Computed values

Task: estimate the r²SCAN+rVV10 result for C4H5NO3 (P212121).
Answer: formation energy from the elements -0.45 eV atom⁻¹

Q: What does r2SCAN meta-GGA give for K2PtU3O12 (R-3m)?
A: The formation energy from the elements is -2.63 eV atom⁻¹.

Task: estimate the r²SCAN+U+rVV10 result for RbHgFe2I8 (P1).
Answer: formation energy from the elements -0.51 eV atom⁻¹

Task: estimate the r2SCAN meta-GGA result for SrPtGa2Ge (Imm2).
Answer: formation energy from the elements -0.65 eV atom⁻¹

Q: What does r²SCAN+rVV10 give for RbAg2CuTe2 (C2/m)?
A: The formation energy from the elements is -0.42 eV atom⁻¹.

Q: What does r2SCAN meta-GGA give for ordered MnFe2Ge0.25Si0.75 (R-3m)?
A: The formation energy from the elements is -0.12 eV atom⁻¹.

Task: estimate the r2SCAN meta-GGA result for FeNi8B2 (C2/m).
Answer: formation energy from the elements -0.11 eV atom⁻¹

Task: estimate the r2SCAN meta-GGA result for Sr2Cu5Au12 (R-3m).
Answer: formation energy from the elements -0.28 eV atom⁻¹

Q: What does r2SCAN meta-GGA give for Mn6GeSi (Amm2)?
A: The formation energy from the elements is -0.16 eV atom⁻¹.

Q: What does r²SCAN+rVV10 give for C8H4Br6 (C2/c)?
A: The formation energy from the elements is 0.10 eV atom⁻¹.

Task: estimate the r2SCAN meta-GGA result for ScZr2In (I4/mmm).
Answer: formation energy from the elements -0.30 eV atom⁻¹

Q: What does r²SCAN+U give for Zn3FeO4 (Amm2)?
A: The formation energy from the elements is -1.61 eV atom⁻¹.

Task: estimate the r²SCAN+rVV10 result for CsAlSi (P4/nmm).
Answer: formation energy from the elements -0.14 eV atom⁻¹

Q: What does r²SCAN+rVV10 give for C22H18N2O4 (P-1)?
A: The formation energy from the elements is -0.18 eV atom⁻¹.

Q: What does r2SCAN meta-GGA give for SrLaAg10 (Pmmm)?
A: The formation energy from the elements is -0.17 eV atom⁻¹.

Q: What does r2SCAN meta-GGA give for CrFe2Ir (I4/mmm)?
A: The formation energy from the elements is -0.08 eV atom⁻¹.

Q: What does r²SCAN+rVV10 give for C6H4Cl2N2O (C2/c)?
A: The formation energy from the elements is -0.20 eV atom⁻¹.

Q: What does r2SCAN meta-GGA give for Cs3IrF7 (P4/mbm)?
A: The formation energy from the elements is -2.52 eV atom⁻¹.

Task: estimate the r2SCAN meta-GGA result for Nb6IrPt (Pm-3).
Answer: formation energy from the elements -0.47 eV atom⁻¹

Task: estimate the r2SCAN meta-GGA result for NiRh3Zn2 (Cmmm).
Answer: formation energy from the elements -0.26 eV atom⁻¹

Q: What does r2SCAN meta-GGA give for Ni3ZnSi2 (P6/mmm)?
A: The formation energy from the elements is -0.41 eV atom⁻¹.

Q: What does r2SCAN meta-GGA give for Cr2FePd8 (C2/m)?
A: The formation energy from the elements is -0.14 eV atom⁻¹.

Task: estimate the r²SCAN+rVV10 result for C15H13BrO4 (P-1).
Answer: formation energy from the elements -0.23 eV atom⁻¹

Q: What does r2SCAN meta-GGA give for Nb2V4Zn3C3 (C2/c)?
A: The formation energy from the elements is -0.49 eV atom⁻¹.

Task: estimate the r2SCAN meta-GGA result for Pt7InB2 (C222).
Answer: formation energy from the elements -0.36 eV atom⁻¹

Task: estimate the r2SCAN meta-GGA result for Li2MnHf2Se6 (C2/m).
Answer: formation energy from the elements -1.41 eV atom⁻¹

Task: estimate the r2SCAN meta-GGA result for ordered Na0.5Li0.5ZnF3 (C2/c).
Answer: formation energy from the elements -2.71 eV atom⁻¹

Task: estimate the r²SCAN+rVV10 result for Tl4CeY3Se8 (R-3m).
Answer: formation energy from the elements -1.60 eV atom⁻¹

Task: estimate the r2SCAN meta-GGA result for Ti3Zn2Ga (P4/mmm).
Answer: formation energy from the elements -0.35 eV atom⁻¹

Q: What does r²SCAN+rVV10 give for Rb3CuS2 (R-3c)?
A: The formation energy from the elements is -1.06 eV atom⁻¹.

Q: What does r2SCAN meta-GGA give for Sc4Rh2PdZn (R-3m)?
A: The formation energy from the elements is -0.84 eV atom⁻¹.

Task: estimate the r²SCAN+rVV10 result for RbCeCuBr6 (P-1).
Answer: formation energy from the elements -1.50 eV atom⁻¹